DFT results

## Ti impurity at the bcc W Σ9 (114)[11̄0] symmetric tilt GB, on W sites, solute coverage 2.35 atoms/nm²
LAK + Landauer transport results
remark: the same calculation in r2SCAN missed its lab check on pure metals' clean boundaries; may not be converged
ΔγGB (specific resistance change from the clean GB): -0.040 fΩ m²
area-normalized resistance: 1.50 fΩ m²
mean electron reflection probability: 53.4 %
Landauer conductance divided by cross-sectional area: 0.3561 ×10¹⁵ S/m²

## B-decorated Σ13 [001](320) symmetrical tilt boundary in fcc copper, interstitial segregant, 1.45 atoms/nm² of boundary
LAK + Landauer transport results
remark: the same calculation in r2SCAN missed its lab check on pure metals' clean boundaries; may not be converged
ΔγGB (specific resistance change from the clean GB): 0.063 fΩ m²
area-normalized resistance: 0.184 fΩ m²
mean electron reflection probability: 17.6 %
Landauer conductance divided by cross-sectional area: 0.9579 ×10¹⁵ S/m²

## Sn on the Ni site at the (011) twin boundary in MnP-type NiSi, 1.51 solutes per nm² of boundary
LAK + Landauer transport results
remark: the same calculation in r2SCAN missed its lab check on pure metals' clean boundaries; may not be converged
ΔγGB (specific resistance change from the clean GB): 0 fΩ m²
area-normalized resistance: 1.89 fΩ m²
mean electron reflection probability: 51.4 %
Landauer conductance divided by cross-sectional area: 0.2719 ×10¹⁵ S/m²

## Co at the Σ3 (111)[1-10] symmetric tilt grain boundary (coherent twin) in fcc Ir, substituting for Ir, 3.12 solute atoms per nm²
LDA + Landauer transport results
remark: the same calculation in r2SCAN missed its lab check on pure metals' clean boundaries; what a magnetic solute adds depends strongly on the functional; may not be converged
ΔγGB (specific resistance change from the clean GB): 0.0868 fΩ m²
area-normalized resistance: 0.183 fΩ m²
mean electron reflection probability: 26.0 %
Landauer conductance divided by cross-sectional area: 1.423 ×10¹⁵ S/m²